Calculated properties

orthorhombic Au4In2SnSb [Pmm2] was studied in DFT (PBEsol) (remark: doubtful: the cell and its end members may not have kept one structure), where its energy of mixing ΔE_mix (reference states: Au4In3Sb and Au4Sn3Sb, both in space group Pmm2) equals 2.821 meV per atom.

orthorhombic Au4InSn2Sb [Pmm2] was studied in DFT (PBEsol) (remark: doubtful: the cell and its end members may not have kept one structure), where its energy of mixing ΔE_mix (reference states: Au4In3Sb and Au4Sn3Sb, both in space group Pmm2) equals 3.182 meV per atom.